Computed values

With PBE0@PBE, we obtain for Hf2Zr2SnS10 in P-3m1, no. 164 a theoretical Eg of 2.38 eV.

Calculations on ordered ZnSe0.5Te0.5 in R3m, no. 160 ((0001) biaxial strain, ε = -1.2%) with PET-MAD-S 1.6 (machine-learned potential) yield a mean atomic volume of 25.2 Å3/atom.

Calculations on Ta2CrCN2 in P-6m2 with PBE yield a theoretical Eg of 0.00 eV.

With PBE, we obtain for TaGeC2 in P63mc (on the lattice of TaSiC2) an average nearest-neighbour interatomic distance of 1.987 Å and a mean Ge-site bond distance (CN = 4) of 1.968 Å.

Calculations on ordered W0.75Mo0.25O3 in Pmm2, no. 25 (uniaxial strain ∥ [010]: -1.2%) with PBE yield a lattice parameter along the a axis of 5.379 Å, a b-axis length of 10.57 Å, a lattice constant c of 4.034 Å, a calculated density of 6.076 g cm⁻³, an average nearest-neighbour interatomic distance of 1.828 Å and a minimum distance from O to its nearest neighbors of 1.715 Å.

With AM05, we obtain for rocksalt HfC (remark: doubtful: the differences between the cells may be largely numerical noise or rounding; without LO-TO splitting) a top zone-centre optical mode of 457 1/cm.

Calculations on a 2D sheet of SnSe with HSE06 yield a theoretical Eg of 2.92 eV.

Calculations on PtPdSi2 in Pmn2_1, no. 31 ((001) biaxial strain, ε = -1%) with PET-OMat-S (machine-learned potential) yield a strain energy of 2.348 meV atom⁻¹ and an average in-plane normal stress (+ tensile, − compressive) of -2.381 GPa.

Calculations on Y4Sc2InGaN8 in Cm, no. 8 (-3.6% biaxial (001) strain at constant perpendicular cell length) with PBEsol yield an average nearest-neighbour interatomic distance of 2.226 Å, a minimum distance from Ga to its nearest neighbors of 2.153 Å and a longest Ga–X distance (X = first-shell neighbor) of 2.240 Å.

With r2SCAN, we obtain for monoclinic BaBiO3 in C2/m, no. 12 (remark: doubtful: the gap is so narrow that the bands may be crossed or inverted) a theoretical min. direct gap of 1.110 eV.

With PET-MAD-S 1.6 (machine-learned potential), we obtain for WMo2 in P-3m1, no. 164 (+1% biaxial (0001) strain at constant perpendicular cell length) a lowest zone-center optical phonon frequency (negative if imaginary) of 158.5 1/cm.

Calculations on ScZrVMn in Pmmm, no. 47 with SevenNet-l3i5 (machine-learned potential) (remark: not the ground state) yield a lowest zone-center optical phonon frequency (negative if imaginary) of 72.22 1/cm.

Calculations on ordered Ge0.1Si0.9 in I-4, no. 82 with PET-OMat-S (machine-learned potential) (remark: without LO-TO splitting) yield a top zone-centre optical mode of 499 1/cm.

With PBE+D3(BJ), we obtain for MgZn2O3 in P6_3mc, no. 186 a mean atomic volume of 12.2 Å3/atom.

With PBE, we obtain for MnRu3 in P4/mmm, no. 123 a D(E) averaged from about 0.4 eV below to about 0.4 eV above EF of 1.062 states/eV per atom and a maximum spin magnetic moment on a single atom of 2.553 Bohr magnetons.

Calculations on Fe5Co2Pt2Ni in P4/mmm, no. 123 (uniaxial strain ∥ [110]: -1%) with PBEsol yield a mean atomic volume of 11.9 Å3/atom.

With r2SCAN, we obtain for Pt2CuAl6 in P-3m1, no. 164 (at p = 4 GPa) a lattice parameter along the a axis of 4.068 Å, a lattice constant c of 10.17 Å, a calculated density of 7.012 g cm⁻³, an average nearest-neighbour interatomic distance of 2.492 Å, a minimum distance from Al to its nearest neighbors of 2.463 Å and a longest Al–X distance (X = first-shell neighbor) of 2.973 Å.

With r2SCAN, we obtain for HfTi3Si2Ge2 in Pm, no. 6 ((001) biaxial strain, ε = -0.75%) a D(E) averaged from about 0.2 eV below to about 0.2 eV above EF of 0.286 states/eV per atom, a strain energy of 1.632 meV atom⁻¹ and an average in-plane normal stress (+ tensile, − compressive) of -2.068 GPa.

Calculations on TlPbI3 in Pm-3m, no. 221 with PBE yield a lattice parameter along the a axis of 6.337 Å, a calculated density of 5.170 g cm⁻³, an average nearest-neighbour interatomic distance of 3.431 Å, a minimum distance from I to its nearest neighbors of 3.169 Å and a longest I–X distance (X = first-shell neighbor) of 3.169 Å. Measurements on TlPbI3 (perovskite-like) find a density of 6.6 g/cm³.

Calculations on TaMoS2Se2 in P-6m2, no. 187 ((0001) biaxial strain, ε = +2.4%) with PBE+D3(BJ) yield a strain perpendicular to the (0001) plane of -0.784 %.

Calculations on Mg2Zn2S3Se in Pm, no. 6 with PBE yield a calculated density of 3.272 g cm⁻³, an average nearest-neighbour interatomic distance of 2.413 Å, a lattice parameter along the a axis of 6.529 Å, a b-axis length of 3.989 Å, a lattice constant c of 6.908 Å and a β (conventional cell) of 90.03 deg.

Calculations on HfZr2TiN4 in C2/m, no. 12 (+2% strain along [001], no Poisson relaxation) with SCAN yield a D(E) averaged from about 0.2 eV below to about 0.2 eV above EF of 0.371 states/eV per atom.

With PET-OMAD-S+D3(BJ) (machine-learned potential), we obtain for Li8HfO6 in R-3, no. 148 ((11-20) biaxial strain, ε = +1.2%) a strain energy of 1.569 meV atom⁻¹ and an average in-plane normal stress (+ tensile, − compressive) of 2.465 GPa.

With GFN1-xTB (tight binding), we obtain for ZrSi4C5 in R3m, no. 160 a mean atomic volume of 12.4 Å3/atom.